{"compound": "Ta solute atom at the [1-10]-axis Σ3 symmetric tilt CSL boundary on the (111) plane of bcc W", "system": "one solute atom per 0.70 nm²", "method": "PBEsol", "remark": "the same calculation in r2SCAN missed its lab check", "segregation energy at the most stable site, relative to a substitutional site in bulk W (negative = favorable segregation) [eV]": -0.14}